{"formula": "hydroxylated wz-ZnO(0001) (5.6 μ-OH nm⁻²)", "case": "N atom (in C4H13N2OSn; bonded to 2 C and Sn) of the adsorbed product of the step O-Sn(NMe2)3* + H2O → O-Sn(NMe2)2(OH)* + HNMe2 (earlier: Sn(NMe2)4 binds at O-H and loses NMe2 as HNMe2), coverage 0.92 per nm²", "xc": "PBEsol ΔSCF on r²SCAN+rVV10 geometries", "remark": "its lab check passed, but had no case like this; the slab has an unscreened polarization field; the slab's own field lowers the top's lines by roughly 0.2 eV against the substrate's; the product may have lower forms", "N 1s core-level binding energy (CLBE, from the surface's pre-adsorption vacuum level, aligned to one measured peak) [eV]": 401.30}
{"formula": "H interstitial in amorphous In-Zn-O (In:Zn = 1:3)", "case": "153-atom sample no. 6", "xc": "r²SCAN + transition-state theory", "remark": "a learned potential made the glass; not checked against measurements", "proton-to-deuteron diffusion coefficient ratio at 200 °C": 1.7}
{"formula": "CH3CHCH3 on (010)-oriented NiSi with a mixed Ni/Si terminating layer (crystal axes chosen so that b < a < c)", "xc": "rev-vdW-DF2", "sum of net atomic Bader charges over the adsorbate [e]": -0.62, "adsorbate-induced work function change, one adsorbate per 1.16 nm² [eV]": -0.31, "maximum harmonic vibrational wavenumber of the adsorbate [cm^-1]": 2976}
{"formula": "O_i near the Al2O3/In0.5Ga0.5As(001) interface with As termination", "case": "0.2 Å into the In0.5Ga0.5As from interface 1, the upper As-terminated (001) face of In0.5Ga0.5As against Al2O3, bonded to 1 Al + 1 As at charge +2, bonded to 1 Al + 1 As at charge 0, Fermi level at the VBM of In0.5Ga0.5As, against O2 molecules", "xc": "HISS", "remark": "one site in one model; includes a wider rearrangement of the stack; not checked against measurements", "E_f (q = +1) [eV]": -2.86, "E_f (q = 0) [eV]": -2.89}